First-principles data

HfZrPt2Ga4 (Amm2), at 16 GPa
functional: DFT-r2SCAN
maximum first-shell Zr–neighbour separation r_max: 3.457 angstrom
ΔV/V_0: -8.066 %

ZrTe2S6 (C2/m), -1% biaxial strain in the (001) plane
functional: r2SCAN+D3(BJ)
maximum first-shell Zr–neighbour separation r_max: 2.581 angstrom
strain along the (001) plane normal: 0.454 %

Sc2ZrPdPt2 (C2/c), +2% biaxial strain in the (001) plane
functional: DFT-r2SCAN
maximum first-shell Zr–neighbour separation r_max: 2.823 angstrom
strain along the (001) plane normal: -1.577 %